First-principles data

1. LaPdCuZn (R3m): HISS theoretical band gap 0.00 eV